Simulation summary

[r2SCAN meta-GGA] Sc3As2S (Immm): cell volume per atom = 20 Å³/atom
[r2SCAN meta-GGA] La8Ge5Te(100) surface (I-4, No. 82): surface energy σ = 0.9 J m⁻²
[r²SCAN+rVV10] CrWSe4 (P-6m2, No. 187): cell volume per atom = 21 Å³/atom
[r2SCAN meta-GGA] Sc6Ni2Rh(310) surface (Immm, No. 71), spin polarization neglected: vacuum work function = 3.4 eV
[the RPA on the bulk modulus (on r²SCAN's orbitals)] Pt5SnSi (P4/mmm, No. 123): bulk modulus K calculated within the RPA = 223 GPa
[r²SCAN+rVV10] RaBiO2Br(010) surface (Cmcm, No. 63) (remark: may be polar): surface energy σ = 1.2 J m⁻²
[r2SCAN meta-GGA] paraelectric LiNbO3 (R-3c): net magnetic moment μ = 0.0 μB/atom
[r2SCAN meta-GGA] LaCoC2 (Amm2): mass density = 6.77 g cm⁻³, energy above the convex hull of competing phases = 21 meV per atom, cohesive energy of the solid = 6.26 eV atom⁻¹, DOS at E_F = 0.30 per eV per atom